Simulation summary

Crystal & Symmetry & System & Method & Result \\
\hline
NaLiTi2O4 & C2/m & (010) surface, 5.8 Å film & PBEsol & average nearest-neighbour interatomic distance 1.968 Å; film thickness (nucleus to nucleus) 5.024 Å; minimum interatomic distance 1.883 Å \\
ordered Ge0.5Si0.5O2 & C222_1 & - & mBJ & calculated bandgap energy 6.6 eV \\